| Compound | Space group | System | Method | Vacuum work function [eV] |
|---|---|---|---|---|
| Cd4SnS5 | I4/mmm | (110)-oriented surface, 10.9 Å thin film | SOGGA | 4.52 |
| ZrTaSi | - | (001)-oriented slab, thickness ≈ 7 Å, indices referred to the ordered cell | DFT-PBEsol | 3.25 |